## Ag₂O(SeO₄) (Pnnm)
r²SCAN results
mh* along a: 0.63 m0
hole effective mass along the c axis: 2.4 m0
effective mass of holes in the b direction: 4.4 m0

## CsLiZnCl4 (P21/m)
r2SCAN+rVV10 results
electron effective mass along a direction 5° from the reciprocal axis c*: 0.44 m0
electron effective mass along the b axis: 0.47 m0
me* (5° from [100]): 0.53 m0